DFT results

In4P3Sb in R3m / HSE06 hybrid DFT / calculated VBM–CBM gap: 0.00 eV
SnZn4Se5 in I-4 / r2SCAN+SOC / CBM effective mass: 0.58 m_0
TaWNb8 in P-1 / BEEF-vdW / V/N: 18.0 Å3/atom
Co2NiGa in F-43m / HSEsol (remark: doubtful: the cell is unstable against strain in DFT) / polycrystalline longitudinal sound velocity: 5.939 km s⁻¹ / S-wave velocity of the polycrystalline material: 3.012 km s⁻¹ / elastic Debye temperature θ_D: 447.0 K
Pb3SnS4 in R-3m, +1.2% biaxial strain in the (0001) plane / DFT (PBEsol) / V/N: 25.4 Å3/atom
Mg2YSbO6 in R-3, on the lattice of Mg2BiSbO6 / r2SCAN+D3(BJ) / static k value: 12.2
AlB2N2P in I-4m2, P = 5 GPa / mBJ / calculated VBM–CBM gap: 2.11 eV
Ti2CoAl3 in P4/mmm / MACE-MPA-0 (machine-learned potential) / frequency of the lowest Γ-point optical mode (negative values denote imaginary frequencies): 143.8 cm⁻¹
RbK2ReO4 in I-4 / DFT (PBEsol) / static k value: 8.3
ZrV2N in P4/nmm / DFT (PBEsol) / compression modulus: 220 GPa
AgIn3P2Se2 in P-4m2 / r2SCAN meta-GGA / CBM effective mass: 0.06 m_0
Cs3K2AuSb2 in R-3m / RS-DDH / calculated smallest direct gap: 2.217 eV
cubic CaSiO3 perovskite, +2% [001] uniaxial strain, lateral dimensions fixed / DFT (PBEsol) / elastic strain energy: 3.677 meV atom⁻¹ / uniaxial stress (tension positive): 6.840 GPa
CrFeB2 in Amm2 / HSE06 hybrid DFT (remark: doubtful) / frequency of the lowest Γ-point optical mode (negative values denote imaginary frequencies): 216.3 cm⁻¹
ScAs3Se6 in R3m / mBEEF / calculated VBM–CBM gap: 0.85 eV
Mn2PdGe in P4/mmm / r2SCAN meta-GGA / net magnetic moment μ: 2.03 μ_B/atom